Calculated properties

amorphous In-Ga oxide (In:Ga = 3:1), Ga atom (bonded to 5 O at 1.84 to 2.25 Å), defect-free, quenched sample 8 by r²SCAN (remark: such values missed their lab check; a learned potential made the glass) -> ⁷¹Ga quadrupole coupling C_Q (eQV_zz/h) -21.2 MHz, quadrupolar asymmetry parameter η_Q 0.74
non-crystalline In-Ga oxide of metal composition In:Ga = 1:2, Ga atom (bonded to 4 O and 1 H; to 4 O without the defect; 1.89 Å from the defect) at interstitial H (charge -1; as H on metal; nearest metals In at 1.8 Å, Ga at 1.9 Å, Ga at 2.6 Å, In at 2.7 Å and Ga at 3.2 Å) by r²SCAN (remark: such values missed their lab check; a learned potential made the glass; usually not the lowest form at this charge) -> ⁷¹Ga quadrupole coupling C_Q (eQV_zz/h) 20.5 MHz, quadrupolar asymmetry parameter η_Q 0.69